In the lab, HfIr3 (Pm-3m) shows a = 3.935 Å (L1_2). With r²SCAN, we obtain for Cu3Au-type HfIr3 a nearest-neighbor distance averaged over all atoms of 2.787 Å, an a of 3.942 Å and a mean distance between the hafnium site and the 12 closest atoms of 2.787 Å.
Calculations on Au3 Mg4 (I4/mmm) (+3.6% (110) biaxial strain) with r²SCAN yield an a of 3.566 Å, a c-axis length of 21.47 Å, a D_calc of 8.383 g/cm³, a nearest-neighbor distance averaged over all atoms of 2.752 Å, a minimum first-shell distance around Au of 2.673 Å and a longest Au–neighbour distance in the first coordination sphere of 3.566 Å.